Simulation summary

## BaCaPuO6 [No. 163]
r2SCAN meta-GGA results
energy above the convex hull: 141 meV/atom
cohesive energy of the solid: 5.32 eV atom⁻¹
calculated density: 5.45 g cm⁻³
SOC-corrected formation energy: -2.699 eV atom⁻¹

## WOBr4 [I4/m]
r2SCAN+rVV10 results
energy above the convex hull: 6 meV/atom
cohesive energy of the solid: 3.85 eV atom⁻¹
calculated density: 5.54 g cm⁻³
SOC-corrected formation energy: -0.982 eV atom⁻¹
measured: WOBr4 (tetragonal, I4): formation enthalpy -548 kJ/mol